Sn₂PbBaO₆ (P4/mmm, #123), +2.4% shear, axes [100] and [001] by PBEsol (remark: doubtful) => orientationally averaged effective hole mass (harmonic average) 1.191 m_0
TiCrN2 (P-6m2), at 4 GPa by r²SCAN => cell length a 2.846 Å, lattice parameter c 5.031 Å, density ρ 6.016 g/cc, avg. NN distance r_NN 2.057 Å, mean bond length between the Cr site and its 6 nearest neighbours 2.044 Å
ordered CdS₀.₈Te₀.₂ (R3m, #160), under uniaxial strain of +0.75% in the [0001] direction by SevenNet-0 (machine-learned potential) => V/N 28.1 Å^3/atom
La2Bi (I4/mmm), +2.25% biaxial strain in the (001) plane by MACE-MPA-0 (machine-learned potential) => ΔE vs. the undeformed cell 8.241 meV atom⁻¹, ⟨σ_∥⟩ (tension positive) 1.622 GPa
Si₂CGe (P4̄m2, #115), biaxial ε_∥ = -2%, (001) plane by PET-OMat-S (machine-learned potential) => ΔE vs. the undeformed cell 5.527 meV atom⁻¹, ⟨σ_∥⟩ (tension positive) -2.981 GPa
Ga₆GdNa (P4/mmm, #123), (110)-plane biaxial strain: -4.5%, cell clamped out of plane by PBE => magnetic moment per atom 0.87 μB per atom
ZnFe₃Rb₄F₁₂ (R3̄m, #166) by PBE+U => calculated E_CBM − E_VBM over the mesh k-points only (may exceed the true E_g, taken as 0 if below 0.1 eV) 2.62 eV
ordered Ga₀.₇₅Al₀.₂₅N (P4̄3m, #215), biaxial ε_∥ = -0.8%, (001) plane by HSE06@PBE => calculated E_gap 3.68 eV [lab value: Ga0.75Al0.25N (alloy): optical gap = 4.2 eV (film, nanostructure, 10 K, approximate absorption edge, waveguide layer in GaN quantum dot heterostructure, photoluminescence excitation)]